First-principles data

YMg(CN2)N in R3m by r²SCAN -> magnetization M 0.00 Bohr magnetons per atom
RbTaO<sub>3</sub> in #148 by HSE06 -> magnetization M 0.00 Bohr magnetons per atom
KHf<sub>2</sub>Zr<sub>4</sub>As<sub>3</sub>Te<sub>6</sub> in #12 by r²SCAN -> magnetization M 0.00 Bohr magnetons per atom
cristobalite-type BAsO<sub>4</sub> by r²SCAN -> magnetization M 0.00 Bohr magnetons per atom
Zr<sub>5</sub>Ni<sub>4</sub>P<sub>4</sub> in #87 by r²SCAN -> magnetization M 0.00 Bohr magnetons per atom
WNiB<sub>2</sub> in #62 by r²SCAN -> magnetization M 0.00 Bohr magnetons per atom
CsAuAl<sub>2</sub>Te<sub>4</sub> in #15 by r²SCAN -> magnetization M 0.00 Bohr magnetons per atom
BaRuO<sub>4</sub> in #14 by r²SCAN -> magnetization M 0.00 Bohr magnetons per atom
KSrI<sub>3</sub> in #161 by r²SCAN -> magnetization M 0.00 Bohr magnetons per atom
MgAl<sub>4</sub>Te<sub>7</sub> in #4 by HSEsol -> magnetization M 0.00 Bohr magnetons per atom
NaBaCu<sub>2</sub>Sb<sub>2</sub> in #164 by r²SCAN+rVV10 -> magnetization M 0.00 Bohr magnetons per atom
SrTa<sub>2</sub>N<sub>4</sub> in #14 by HSE06 -> magnetization M 0.00 Bohr magnetons per atom
Sr2Pd in Pnma by r²SCAN -> magnetization M 0.00 Bohr magnetons per atom
YZrCoNiSb<sub>2</sub> in #160 by r²SCAN -> magnetization M 0.00 Bohr magnetons per atom
CsK8Br in R-3m by r²SCAN -> magnetization M 0.00 Bohr magnetons per atom
As2Se2S in C2/m by r²SCAN+rVV10 -> magnetization M 0.00 Bohr magnetons per atom
Nb4ReN2 in I4/mmm by r²SCAN -> magnetization M 0.00 Bohr magnetons per atom
Y<sub>2</sub>O<sub>2</sub>(O<sub>2</sub>) in #12 by r²SCAN -> magnetization M 0.00 Bohr magnetons per atom
wurtzite-stannite Cu<sub>2</sub>CdSiS<sub>4</sub> by HSE06 -> magnetization M 0.00 Bohr magnetons per atom
CdZnGe<sub>2</sub>As<sub>4</sub> in #82 by r²SCAN -> magnetization M 0.00 Bohr magnetons per atom
kesterite-type Cu<sub>2</sub>ZnGeTe<sub>4</sub> by r²SCAN -> magnetization M 0.00 Bohr magnetons per atom
HfTa<sub>2</sub>Sb in #131 by r²SCAN+rVV10 -> magnetization M 0.00 Bohr magnetons per atom
In<sub>3</sub>Se<sub>4</sub> in #1 by r²SCAN+rVV10 -> magnetization M 0.00 Bohr magnetons per atom
Pd<sub>3</sub>TeO<sub>6</sub> in #12 by r²SCAN -> magnetization M 0.00 Bohr magnetons per atom